Within r2SCAN+rVV10, C10H12ClNO2 in P-1 is found to have an electric field gradient Vzz at N of -10.4 ×10²¹ V/m², an EFG asymmetry (N) of 0.26, an absolute value of the nuclear quadrupole coupling constant of nitrogen of 5.12 MHz, a highest-frequency N NQR line of 4.17 MHz, an electric field gradient Vzz at Cl of 34.7 ×10²¹ V/m² and an EFG asymmetry (Cl) of 0.09.